Calculated properties

| Formula | Symmetry | Theory | Result |
|---|---|---|---|
| CaGa2Cl8 | No. 12 | r²SCAN+rVV10 | electron mass in a direction 6° away from the perpendicular to the b–c plane 0.47 m₀; electron m* at 6° relative to the c axis 0.72 m₀; b-axis electron effective mass 0.75 m₀ |
| Cs2Ag2BaCl6 | C2/m | r²SCAN+rVV10 | principal component of the electric field gradient at the cesium site -0.81 ×10²¹ V/m²; (Vxx − Vyy)/Vzz at the Cs site 0.62; magnitude of CQ(Cs) 0.067 MHz; frequency of the uppermost Cs NQR line 0.014 MHz; principal component of the electric field gradient at the silver site 12.7 ×10²¹ V/m²; (Vxx − Vyy)/Vzz at the Ag site 0.63 |
| HfMn6Ga2Sn4 | No. 191 | r2SCAN | μ_Hf -0.41 Bohr magnetons; μ_Mn 3.61 Bohr magnetons; μ_Ga -0.12 Bohr magnetons |
| Sr3Mn2WO9 | No. 164 | r²SCAN+U | absorptive part of the interband relative permittivity at 0.5 eV 19; absorptive part of the interband relative permittivity at 0.75 eV 7.1; absorptive part of the interband relative permittivity at 1 eV 3.2; absorptive part of the interband relative permittivity at 1.25 eV 3.3; absorptive part of the interband relative permittivity at 1.5 eV 3.4; absorptive part of the interband relative permittivity at 2 eV 4.7 |